Simulation summary

intermediate species in the vapor-phase ligand exchange of WOCl4 with Ga(CH3)3 producing WO(CH3)Cl3 and Ga(CH3)2Cl, S = 0, new bonds formed and old bonds not yet broken; ωB97X-D3(BJ); r(Ga–Cl) for the bond made in the reaction: 2.42 angstrom; Ga-Cl MBO (bond formed on reaction): 0.35